DFT results

Within PBEsol on HSE06 geometries, interstitial N in zinc-blende GaAs (F-43m) (charge 0, spin 1/2, about C2v symmetry, nucleus: As with 4 Ga at 2.47 to 2.56 Å, 3.88 Å from the atom with the most spin, mean of 2 alike) (remark: the isotropic part lacks core polarization; in a test radical the isotropic part was over 25% off the all-electron value) is found to have an isotropic part of the ⁷⁵As hyperfine interaction of 36.4 MHz and a ⁷⁵As anisotropic hyperfine constant b (A∥ = a + 2b) of 2.02 MHz. As on Si's site next to F on O's site in α-quartz SiO2 (P3221) (charge -1, spin 1/2, about C1 symmetry, nucleus: As with 3 O at 1.83 to 2.04 Å, part of the defect and with the most spin) was studied in HSE06 (remark: this charge is never the stable one; the isotropic part lacks core polarization; in a test radical the isotropic part was over 25% off the all-electron value), where its isotropic part of the ⁷⁵As hyperfine interaction equals 219 MHz and its ⁷⁵As anisotropic hyperfine constant b (A∥ = a + 2b) equals 291 MHz.